Simulation summary

1. Zr2Ge2PCl (P4mm), As substituting for Ge, 1 in 8: PET-OMat-S (machine-learned potential) substitution energy E_sub -0.2 eV
2. triclinic ordered Si0.5Ge0.5 (P-1), substitutional phosphorus impurity at the silicon site (P_{Si}) (next to 1 Ge and 3 Si), 1 out of 16: DFT (PBEsol) substitution energy E_sub 0.3 eV
3. orthorhombic ordered Ga0.75Al0.25P (Amm2), substitutional germanium impurity at the phosphorus site (Ge_{P}) (next to 4 Ga), 1 out of 16: r2SCAN+D3(BJ) (remark: doubtful: it includes the strain energy of another functional's geometry) substitution energy E_sub 1.9 eV
4. In3GaAs3Bi (Amm2), S substituting for As (next to 2 Ga and 2 In), 1 in 12: PET-OMat-S (machine-learned potential) substitution energy E_sub -0.2 eV
5. hexagonal NaAgSn (P6_3/mmc), substitutional aluminum impurity at the tin site (Al_{Sn}), 1 out of 12: DFT (PBE) substitution energy E_sub 0.5 eV
6. Cd2SeTe (P-4m2), As substituting for Te, under -2.4% of biaxial strain in the (001) plane, 1 in 8: optB88-vdW (remark: doubtful) substitution energy E_sub 1.2 eV
7. trigonal ZrTiS2Se2 (P3m1), substitutional arsenic impurity at the sulfur site (As_{S}) (next to 3 Ti), 1 out of 8: DFT (PBE) (remark: doubtful: it includes the strain energy of another functional's geometry) substitution energy E_sub 1.8 eV
8. Ge2STe (Cm), B substituting for Ge (site 1 of 2), 1 in 18: DFT (PBE) (remark: doubtful: it includes the strain energy of another functional's geometry) substitution energy E_sub 1.7 eV
9. LuIn3 (Pm-3m), Sc substituting for Lu, 1 in 8: DFT (PBEsol) substitution energy E_sub 0.1 eV
10. GaAl2Sb3 (P3m1), Sn substituting for Sb (next to 1 Al and 3 Ga), 1 in 12: DFT (r2SCAN) substitution energy E_sub 1.0 eV
11. monoclinic ordered Zr0.5Ti0.5Cu (Cm), substitutional silver impurity at the copper site (Ag_{Cu}) (site 1 of 3), 1 out of 12: DFT (r2SCAN) (remark: doubtful: it includes the strain energy of another functional's geometry) substitution energy E_sub 0.5 eV
12. monoclinic NaFeO2 (C2/m), substitutional calcium impurity at the sodium site (Ca_{Na}), 1 out of 8: DFT (r2SCAN) (remark: doubtful: it includes the strain energy of another functional's geometry) substitution energy E_sub -2.2 eV
13. tetragonal SiO2 (I4_1/amd), substitutional silver impurity at the silicon site (Ag_{Si}), 1 out of 10: SevenNet-0+D3(BJ) (machine-learned potential) substitution energy E_sub 11.5 eV
14. trigonal NbTiAl10 (P312), substitutional tin impurity at the aluminum site (Sn_{Al}) (site 2 of 5), 1 out of 30: MACE-MPA-0 (machine-learned potential) substitution energy E_sub 0.8 eV
15. A15 Nb3Ga (Pm-3n), Hf substituting for Nb, 1 in 24: MACE-MPA-0 (machine-learned potential) substitution energy E_sub -0.1 eV
16. NiFeSb (R3m), Co substituting for Ni, 1 in 8: DFT (PBEsol) substitution energy E_sub 0.1 eV
17. tetragonal In2GaAs3 (I-4m2), substitutional selenium impurity at the arsenic site (Se_{As}) (next to 2 Ga and 2 In), 1 out of 15: DFT (PBE) (remark: doubtful: it includes the strain energy of another functional's geometry) substitution energy E_sub 0.0 eV
18. SnSi4C5 (R3m), B substituting for C (site 5 of 5), 1 in 15: SevenNet-l3i5 (machine-learned potential) substitution energy E_sub 1.4 eV
19. β-MoSi2, substitutional antimony impurity at the silicon site (Sb_{Si}), 1 out of 18: DFT (r2SCAN) substitution energy E_sub 3.1 eV
20. SiP, substitutional arsenic impurity at the phosphorus site (As_{P}) (site 3 of 3) in a sheet, 1 out of 18: PET-OMAD-S (machine-learned potential) substitution energy E_sub 0.2 eV
21. orthorhombic ThWB4 (Cmmm), substitutional molybdenum impurity at the tungsten site (Mo_{W}), 1 out of 4: r2SCAN+rVV10 (remark: doubtful: it includes the strain energy of another functional's geometry) substitution energy E_sub -0.3 eV
22. FeSi-type RhSi, substitutional gallium impurity at the silicon site (Ga_{Si}), 1 out of 16: DFT (r2SCAN) (remark: doubtful: it includes the strain energy of another functional's geometry) substitution energy E_sub 0.1 eV
23. α-Si3N4 (P31c), C substituting for N (site 4 of 4), 1 in 16: PBE+D3(BJ) (remark: doubtful: it includes the strain energy of another functional's geometry) substitution energy E_sub 3.7 eV
24. hexagonal AlTlS2 (P6_3/mmc), substitutional indium impurity at the aluminum site (In_{Al}), 1 out of 8: optB88-vdW (remark: doubtful: it includes the strain energy of another functional's geometry) substitution energy E_sub 1.7 eV
25. w-InN, substitutional silicon impurity at the nitrogen site (Si_{N}), 1 out of 18: DFT (r2SCAN) substitution energy E_sub 3.4 eV
26. Ge3Si7 (Cm), Ga substituting for Si (site 6 of 7), 1 in 21: DFT (PBE) (remark: doubtful) substitution energy E_sub 0.5 eV
27. In2GaAlAs4 (R3m), Cd substituting for Ga, 1 in 4: SevenNet-0 (machine-learned potential) substitution energy E_sub 0.4 eV
28. monoclinic ordered Ge0.25Si0.75O2 (C2), substitutional tin impurity at the silicon site (Sn_{Si}) (site 2 of 2), 1 out of 6: PET-OMat-S (machine-learned potential) substitution energy E_sub 4.7 eV
29. Ta3CN2 (Cm), Hf substituting for Ta (6-fold site), 1 in 18: PET-OMat-S (machine-learned potential) substitution energy E_sub -0.6 eV
30. Al4P3As (R3m), Ge substituting for As, 1 in 4: DFT (PBEsol) substitution energy E_sub 1.8 eV
31. 2H-MoSe2, substitutional antimony impurity at the molybdenum site (Sb_{Mo}), 1 out of 8: TPSS (remark: doubtful: it includes the strain energy of another functional's geometry) substitution energy E_sub 4.5 eV
32. orthorhombic BC2N (P222_1), substitutional phosphorus impurity at the nitrogen site (P_{N}), 1-in-8 doping, with -0.8% equibiaxial strain parallel to (010): DFT (r2SCAN) substitution energy E_sub 4.2 eV